Simulation summary

HSEsol gives MnCo$_2$Sn [Fm$\bar{3}$m, No. 225] ((111) biaxial strain, ε$_∥$ = +1.5%, ε$_⊥$ = 0) a total magnetic moment per atom of 1.57 μB per atom. In experiments on unstrained MnCo2Sn (L2_1 Heusler, Fm-3m), the saturation moment per atom is 1.25 μB (magnetic measurements).
PBEsol predicts that BaSr$_2$Mg$_3$O$_6$ [C2, No. 5] (shear strain of +1.5% between the [100] and [010] directions) has a conduction-band effective mass of 0.39 m_e.
r2SCAN+D3(BJ)-ATM predicts that LiH$_4$PCO$_3$ [P2$_1$/c, No. 14] (-1.2% uniaxial deformation along [010]) (remark: doubtful) has a harmonic average of the effective mass of holes over crystal directions of 4.337 m_e.
DD-RSH-CAM gives C$_6$Cl$_4$S$_6$Ru$_2$ [C2/m, No. 12] (at a pressure of 2 GPa) a calculated smallest direct gap of 3.984 eV.